Calculated properties

When Co₄NiPt₃B₄ (space group Amm2) is calculated with DFT-PBEsol, the average distance between Pt and its 15 nearest neighbours is 2.594 Å.
When Co4Ni3PtB4 (space group Amm2) is calculated with DFT-PBEsol, the average distance between Pt and its 15 nearest neighbours is 2.513 Å.